formula  symmetry  theory  result
trigonal Cl9Cs3Mn2Rb  P-3m1, #164  r2SCAN+U+rVV10  Mn 3d projected DOS at the Fermi level (states/eV per Mn atom) 0.48; Cl 3p projected DOS at the Fermi level (states/eV per Cl atom) 0.21
tetragonal La2MgNi3Sn4  P-4m2, #115  r²SCAN  La 5d projected DOS at the Fermi level (states/eV per La atom) 0.56; La 4f projected DOS at the Fermi level (states/eV per La atom) 0.089; Ni 3d projected DOS at the Fermi level (states/eV per Ni atom) 0.54; Sn 5s projected DOS at the Fermi level (states/eV per Sn atom) 0.035; Sn 5p projected DOS at the Fermi level (states/eV per Sn atom) 0.32
tetragonal AlAu3Sn4Sr2  P-4m2, #115  r²SCAN  Sr 4d projected DOS at the Fermi level (states/eV per Sr atom) 0.19; Au 5d projected DOS at the Fermi level (states/eV per Au atom) 0.080; Al 3p projected DOS at the Fermi level (states/eV per Al atom) 0.087; Sn 5s projected DOS at the Fermi level (states/eV per Sn atom) 0.048; Sn 5p projected DOS at the Fermi level (states/eV per Sn atom) 0.31
hexagonal BiC2STi4  P-6m2, #187  r²SCAN  Ti 3d projected DOS at the Fermi level (states/eV per Ti atom) 0.76; C 2p projected DOS at the Fermi level (states/eV per C atom) 0.036; Bi 6s projected DOS at the Fermi level (states/eV per Bi atom) 0.025; Bi 6p projected DOS at the Fermi level (states/eV per Bi atom) 0.33; S 3p projected DOS at the Fermi level (states/eV per S atom) 0.032
orthorhombic Ga2PdY  Cmcm, #63  r²SCAN  Y 4d projected DOS at the Fermi level (states/eV per Y atom) 0.64; Pd 4d projected DOS at the Fermi level (states/eV per Pd atom) 0.17; Ga 4s projected DOS at the Fermi level (states/eV per Ga atom) 0.028; Ga 4p projected DOS at the Fermi level (states/eV per Ga atom) 0.27
orthorhombic Al6Tc  Cmcm, #63  r²SCAN  Tc 4d projected DOS at the Fermi level (states/eV per Tc atom) 0.38; Al 3p projected DOS at the Fermi level (states/eV per Al atom) 0.13
AgInSe2  P3m1  r2SCAN+rVV10  Ag 4d projected DOS at the Fermi level (states/eV per Ag atom) 0.16; In 5s projected DOS at the Fermi level (states/eV per In atom) 0.052; In 5p projected DOS at the Fermi level (states/eV per In atom) 0.040; Se 4p projected DOS at the Fermi level (states/eV per Se atom) 0.22
TiCoNiSn  F-43m  r²SCAN  Ti 3d projected DOS at the Fermi level (states/eV per Ti atom) 0.70; Co 3d projected DOS at the Fermi level (states/eV per Co atom) 0.48; Ni 3d projected DOS at the Fermi level (states/eV per Ni atom) 0.60; Sn 5s projected DOS at the Fermi level (states/eV per Sn atom) 0.011; Sn 5p projected DOS at the Fermi level (states/eV per Sn atom) 0.12